rhombohedral Al2PSb (space group R3m, No. 160) (keeping the Ga2PSb lattice) was studied in revTPSS, where its calculated smallest direct gap equals 0.633 eV.
CsSbTe2 (space group R-3m) was studied in mBJ, where its electron effective mass equals 0.20 m_e.
Within HSE06, hexagonal LaIrAu (space group P-6m2, No. 187) (remark: doubtful: it includes the strain energy of another functional's geometry) is found to have a formation energy of -0.47 eV/atom.
tetragonal WVSi2 (space group P4mm, No. 99) was studied in AM05, where its volume equals 13.2 Å³/atom.
tetragonal Sr2AuAl7 (space group P-4m2, No. 115) was studied in MACE-MPA-0 (machine-learned potential) (remark: without LO-TO splitting), where its highest zone-center phonon equals 321 cm-1.
Within PET-OMat-S (machine-learned potential), cubic Ti2MoRu (space group Fm-3m, No. 225) is found to have a longitudinal speed of sound in a polycrystal of 5.729 km/s, a transverse speed of sound in a polycrystal of 2.670 km/s and an elastic Debye temperature of 361.4 K.
orthorhombic TiMo2Al (space group Ama2, No. 40) was studied in WC (remark: doubtful: it includes the strain energy of another functional's geometry), where its formation energy equals -0.26 eV/atom.
Within r²SCAN, PdIn2 (space group I4/mcm) (+0.8% biaxial strain in the (100) plane) (remark: without LO-TO splitting) is found to have a highest zone-center phonon of 191 cm-1.
Within r²SCAN, rhombohedral Ba3Se (space group R-3m, No. 166) is found to have a volume of 53.9 Å³/atom.
SrYNO (space group P4/mmm) was studied in HSE06, where its volume equals 15.8 Å³/atom.
rhombohedral NaLaSSe (space group R3m, No. 160) was studied in PBEsol, where its lowest optical phonon at the zone centre (negative if imaginary) equals 108.6 cm⁻¹, its mean electronic relative permittivity equals 5.743, its mean lattice thermal conductivity at 300 K equals 2.580 W/(m K), its lattice thermal conductivity across the c axis at 300 K equals 3.313 W/(m K), its lattice thermal conductivity along the c axis at 300 K equals 1.114 W/(m K) and its mean lattice thermal conductivity at 300 K with a single isotope of each element equals 2.598 W/(m K).
tetragonal Rb2SnCl4Br2 (space group I4/mmm, No. 139) was studied in AM05 (remark: doubtful: it includes the strain energy of another functional's geometry), where its formation energy equals -1.40 eV/atom.
rhombohedral HfV2MoO6 (space group R3, No. 146) was studied in r2SCAN+D3(BJ) (remark: doubtful: it includes the strain energy of another functional's geometry), where its formation energy equals -2.66 eV/atom.
Within vdW-DF2, La2Ag3Zn (space group Cm) (remark: doubtful) is found to have a volume of 27.0 Å³/atom.
Within HSE06, TiNb2Ga (space group P42/mmc) (on the lattice of TiNb2Sn) is found to have a density of states within about 0.2 eV of the Fermi level of 0.995 states/eV per atom.
Within PBEsol, orthorhombic Ba2MgInZn2Ga4 (space group C222, No. 21) ((001)-plane biaxial strain: -0.5%) is found to have an energy relative to the unstrained cell of 0.378 meV/atom and a mean in-plane stress, positive in tension of -0.516 GPa.
Within LDA, cubic Cs2SrCaBr6 (space group Fm-3m, No. 225) is found to have a calculated smallest direct gap of 3.909 eV.
Within LDA, trigonal TaNbS2Se2 (space group P3m1, No. 156) (remark: doubtful: it includes the strain energy of another functional's geometry) is found to have a formation energy of -1.03 eV/atom.
Mg3ZnSi2O8 (space group R-3m) was studied in DD-r2SCANH+SOC, where its calculated band gap equals 7.76 eV.
orthorhombic CsCuCdS2 (space group Cmme, No. 67) (keeping the CsCuCdSe2 lattice) was studied in HSE06, where its calculated band gap equals 2.85 eV.
orthorhombic Ca2PtO4 (space group Cmmm, No. 65) was studied in r²SCAN (remark: doubtful), where its hole mass (harmonic mean over directions) equals 1.744 m_e.
Within sX-LDA, triclinic In2AlGaSe4 (space group P1, No. 1) ((001)-plane biaxial strain: -0.8%) is found to have a calculated band gap of 0.40 eV.
Within r²SCAN, orthorhombic HgCd2Sn2Te5 (space group Imm2, No. 44) is found to have a volume of 29.7 Å³/atom.
MgGa2GeN4 (space group I-4) was studied in PET-MAD-S 1.6 (machine-learned potential), where its lowest optical phonon at the zone centre (negative if imaginary) equals 209.8 cm⁻¹.